gas-phase reaction e + GaCl(NH3) → Ga(NH3) + Cl⁺ + 2e by CCSD(T)//ωB97X-D3(BJ) (remark: not checked against measurements) => 0 K thermochemical limit for the reaction 17.66 eV
dipolar dissociation (DD) channel e⁻ + Ti(O)H → O⁻ + [TiH]⁺ + e⁻ (gas phase) by CCSD(T)//ωB97X-D3(BJ) (remark: not checked against measurements; some of this molecule's thresholds have a large triples correction) => 0 K thermochemical limit for the reaction 12.43 eV
the gas-phase dissociative ionization e⁻ + SiMe2(NHMe) → SiMe2 + NHMe⁺ (rearranged) + 2 e⁻ by PBE0-D3(BJ)//ωB97X-D3(BJ) (remark: not checked against measurements) => 0 K thermochemical limit for the reaction 9.33 eV
reaction CaH2(g) + e⁻ → CaH⁻(g) + H(g) by r²SCAN-D4//ωB97X-D3(BJ) (remark: not checked against measurements) => 0 K thermochemical limit for the reaction 1.71 eV
gas-phase ion-pair formation e⁻ + SiMe2(NEt2) → SiMe(NEt2)⁺ + CH3⁻ + e⁻ by ωB97M-V//ωB97X-D3(BJ) (remark: not checked against measurements) => 0 K thermochemical limit for the reaction 9.33 eV
the gas-phase dissociative ionization e⁻ + SiEt(NMe2)2 → SiEt(NMe2) + NMe2⁺ + 2 e⁻ by B2GP-PLYP-D3(BJ)//ωB97X-D3(BJ) (remark: not checked against measurements; a ground state's spin is unsure; the ion is taken intact, though it has a lower isomer) => 0 K thermochemical limit for the reaction 11.09 eV
the gas-phase dissociative electron attachment e⁻ + Fe(OH)(Me-amd) → Fe(OH)⁻ + Me-amd, Me-amd: N,N'-dimethylacetamidinato by B2GP-PLYP-D3(BJ)//ωB97X-D3(BJ) (remark: not checked against measurements) => 0 K thermochemical limit for the reaction 3.11 eV
gas-phase reaction e + Si2HCl5 → Si(SiCl3)Cl2 + H⁺ + 2e, parent molecule: pentachlorodisilane by CCSD(T)//ωB97X-D3(BJ) (remark: not checked against measurements) => 0 K thermochemical limit for the reaction 17.37 eV
the gas-phase dissociative ionization e⁻ + SbF3 → SbF2⁺ + F + 2 e⁻ by CCSD(T)//ωB97X-D3(BJ) (remark: not checked against measurements) => 0 K thermochemical limit for the reaction 13.64 eV
gas-phase dissociative ionization e⁻ + Fe(allyl)2 → Fe(allyl) + allyl⁺ + 2 e⁻ by r²SCAN-D4//ωB97X-D3(BJ) (remark: not checked against measurements; a ground state's spin is unsure) => 0 K thermochemical limit for the reaction 11.73 eV
the gas-phase dissociative ionization e⁻ + GaFI2 → GaFI + I⁺ + 2 e⁻ by CCSD(T)//ωB97X-D3(BJ) (remark: not checked against measurements) => 0 K thermochemical limit for the reaction 13.09 eV
gas-phase ion-pair formation e⁻ + AlBr3(PMe3) → AlBr2(PMe3)⁺ + Br⁻ + e⁻ by PBE0-D3(BJ)//ωB97X-D3(BJ) (remark: not checked against measurements) => 0 K thermochemical limit for the reaction 6.87 eV
electron-impact ion-pair formation from gas-phase YCl2(NCO) yielding YCl2⁺ and NCO⁻ by r²SCAN-D4//ωB97X-D3(BJ) (remark: not checked against measurements) => 0 K thermochemical limit for the reaction 8.39 eV
the gas-phase ion-pair formation e⁻ + InMe(NH3) → In(NH3)⁺ + CH3⁻ + e⁻ by B2GP-PLYP-D3(BJ)//ωB97X-D3(BJ) (remark: not checked against measurements) => 0 K thermochemical limit for the reaction 7.14 eV
gas-phase reaction e + SbOCl2 → SbCl2 + O⁺ + 2e by PBE0-D3(BJ)//ωB97X-D3(BJ) (remark: not checked against measurements) => 0 K thermochemical limit for the reaction 16.76 eV
gas-phase reaction e + GeF4(NH3) → GeF3(NH3) + F⁺ + 2e by r²SCAN-D4//ωB97X-D3(BJ) (remark: not checked against measurements) => 0 K thermochemical limit for the reaction 22.78 eV
gas-phase dissociative ionization e⁻ + MoCp2(OH) → MoCp2 + OH⁺ + 2 e⁻ by r²SCAN-D4//ωB97X-D3(BJ) (remark: not checked against measurements) => 0 K thermochemical limit for the reaction 16.18 eV
dipolar dissociation (DD) channel e⁻ + WF4Cl → F⁻ + [WF3Cl]⁺ + e⁻ (gas phase) by CCSD(T)//ωB97X-D3(BJ) (remark: not checked against measurements) => 0 K thermochemical limit for the reaction 10.05 eV
gas-phase negative ion formation via e⁻ + ZrFCl3 → ZrFCl2 + Cl⁻ by PBE0-D3(BJ)//ωB97X-D3(BJ) (remark: not checked against measurements) => 0 K thermochemical limit for the reaction 1.39 eV
gas-phase dissociative electron attachment e⁻ + Mo(NtBu)(OH)2 → Mo(NtBu)(OH)⁻ + OH by r²SCAN-D4//ωB97X-D3(BJ) (remark: not checked against measurements; a ground state's spin is unsure) => 0 K thermochemical limit for the reaction 3.54 eV
the gas-phase dissociative electron attachment e⁻ + Co(allyl) → Co⁻ + allyl by r²SCAN-D4//ωB97X-D3(BJ) (remark: not checked against measurements) => 0 K thermochemical limit for the reaction 0.91 eV
the gas-phase dissociative electron attachment e⁻ + ScCl3(NCMe) → ScCl2(NCMe) + Cl⁻, NCMe: acetonitrile by ωB97M-V//ωB97X-D3(BJ) (remark: not checked against measurements) => 0 K thermochemical limit for the reaction 1.42 eV
gas-phase electron-impact dissociative ionization CH2CHO + e⁻ → CH2⁺ + HCO + 2e⁻, parent molecule: vinoxy radical by PBE0-D3(BJ)//ωB97X-D3(BJ) (remark: not checked against measurements) => 0 K thermochemical limit for the reaction 14.77 eV
dissociative electron capture by Au(OH) in the gas phase to form Au⁻ and OH by B2GP-PLYP-D3(BJ)//ωB97X-D3(BJ) (remark: not checked against measurements) => 0 K thermochemical limit for the reaction 0.17 eV